DFT results

We ran r²SCAN molecular dynamics on one impact of a neutral 5 eV O atom on pristine TiN(100) (incident along the normal, aimed at a point 0.1 Å from the highest Ti atom, on a line that passes 0.10 Å from Ti 0.2 Å below the top and 0.10 Å from N 2.2 Å below the top, slab at 0 K) (remark: not checked against measurements; one trajectory, not a mean) and found that its residual broken-bond count in the slab is 0.00.
We ran r²SCAN molecular dynamics on one impact of a neutral 25 eV Ar atom on monoclinic HfO$_2$(-111) after chlorination, with terminal and bridging Cl densities of 2.3 and 6.9 per nm² (0° incidence, aimed 0.1 Å from the midpoint of the widest opening between the uppermost atoms, line of flight 0.14 Å from an O atom lying 0.6 Å beneath the top and 1.89 Å from a Hf atom lying 0.1 Å beneath the top, T$_{slab}$ = 0 K) (remark: not checked against measurements; one trajectory, not a mean) and found that its number of the slab's bonds left broken between the atoms that remain, after relaxing is 9 and its N$_{new}$, new bonds in the slab between remaining atoms after relaxing is 6.
When one impact of a neutral 50 eV Kr atom on clean Si(100) (p(2×2), buckled dimers) (incidence along the surface normal, lateral distance 1.79 Å to an Si atom at the top and 0.84 Å to an Si atom 1.4 Å below the top, slab temperature 0 K) is calculated with r²SCAN molecular dynamics (remark: not checked against measurements; a longer run might end differently; not converged with the k-mesh; one trajectory, not a mean), the number of the slab's bonds left broken between the atoms that remain, after relaxing is 18 and the N$_{new}$, new bonds in the slab between remaining atoms after relaxing is 25.
When one impact of a neutral 25 eV Ar atom on reconstructed bare β-Si$_3$N$_4$(0001) (0 K slab, normal-incidence trajectory whose line lies 1.78 Å from N 0.8 Å under the top and 0.46 Å from Si 1.9 Å under the top) is calculated with r²SCAN molecular dynamics (remark: not checked against measurements; one trajectory, not a mean), the residual broken-bond count in the slab is 0.00.
We ran r²SCAN molecular dynamics on one impact of a neutral 25 eV H atom on freestanding 1L h-BN (incident along the normal, on a line that passes 0.71 Å from B at the top and 0.73 Å from N at the top, slab at 0 K) (remark: not checked against measurements; one trajectory, not a mean) and found that its residual broken-bond count in the slab is 0.00.